Calculated properties

Q: What does Stillinger-Weber (force field) give for Zn$_{4}$S$_{3}$Te in Amm2, orthorhombic?
A: The bulk modulus is 88 GPa.

Q: What does PBEsol give for CdCoO$_{2}$ in R$\bar{3}$m, rhombohedral?
A: The bulk modulus is 174 GPa.

Task: estimate the MACE-MPA-0 (machine-learned potential) result for B4P3N in Cm.
Answer: bulk modulus 168 GPa

Q: What does MACE-MPA-0 (machine-learned potential) give for Zr2IrAuSn2 in R3m?
A: The bulk modulus is 113 GPa.

Q: What does PBEsol give for CsRbO$_{2}$ in Imm2, orthorhombic?
A: The bulk modulus is 27 GPa.

Q: What does PBEsol give for LaTh3Zn2 in Fmm2?
A: The bulk modulus is 67 GPa.

Q: What does PBE give for NaLiCu$_{2}$Se$_{2}$ in P4mm, tetragonal?
A: The bulk modulus is 30 GPa.

Task: estimate the MACE-MPA-0 (machine-learned potential) result for Na$_{6}$CuAgO$_{4}$ in R$\bar{3}$, rhombohedral.
Answer: bulk modulus 41 GPa

Task: estimate the MACE-MPA-0 (machine-learned potential) result for Cd2In2AlGaO8 in R3m.
Answer: bulk modulus 140 GPa

Q: What does rigid-ion Morse (force field) give for BaSrSnTiO$_{6}$ in F$\bar{4}$3m, cubic?
A: The bulk modulus is 160 GPa.

Q: What does MACE-MPA-0 (machine-learned potential) give for K$_{2}$BiSbO$_{6}$ in R3, rhombohedral?
A: The bulk modulus is 62 GPa.

Q: What does SevenNet-l3i5 (machine-learned potential) give for In$_{3}$SbBi$_{2}$ in P3m1, trigonal?
A: The bulk modulus is 41 GPa.

Q: What does PBE give for Pb$_{6}$S$_{5}$Se in C2/m, monoclinic?
A: The bulk modulus is 52 GPa.

Task: estimate the PET-OMat-S (machine-learned potential) result for VPtNi in Imm2, orthorhombic.
Answer: bulk modulus 222 GPa

Task: estimate the LDA result for BaSr3Cl8 in Pm-3m.
Answer: bulk modulus 44 GPa

Q: What does PBEsol give for zinc-blende GaAs?
A: The bulk modulus is 70 GPa.
Experimentally, it has a bulk modulus of 74.8 GPa (zincblende).

Task: estimate the MACE-MPA-0 (machine-learned potential) result for ScGaO$_{3}$ in R32, rhombohedral.
Answer: bulk modulus 177 GPa

Q: What does PBE give for Al in I4/mmm, tetragonal?
A: The bulk modulus is 78 GPa.
In experiments on Al (Fm-3m), the bulk modulus is 70 GPa (approximate).

Q: What does PET-OMAD-S (machine-learned potential) give for HfSiC$_{2}$ in P3m1, trigonal?
A: The bulk modulus is 166 GPa.

Task: estimate the vdW-DF-C09 result for Ba$_{6}$N$_{2}$BiSb in P$\bar{6}$m2, hexagonal.
Answer: bulk modulus 34 GPa

Task: estimate the SevenNet-l3i5 (machine-learned potential) result for Ti$_{2}$Ni$_{2}$GePt in Pmn2$_{1}$, orthorhombic (remark: doubtful: it relaxed to a cell whose proportions differ from the given one's by over 8%).
Answer: bulk modulus 154 GPa

Task: estimate the MACE-MPA-0 (machine-learned potential) result for BaLaFe$_{2}$O$_{6}$ in Fm$\bar{3}$m, cubic.
Answer: bulk modulus 169 GPa

Q: What does PET-MAD-S 1.6 (machine-learned potential) give for NaScAg$_{2}$P$_{2}$ in P$\bar{6}$2m, hexagonal?
A: The bulk modulus is 69 GPa.

Task: estimate the PET-OMat-S+D3(BJ) (machine-learned potential) result for PTeAsSe$_{2}$ in Cm, monoclinic.
Answer: bulk modulus 35 GPa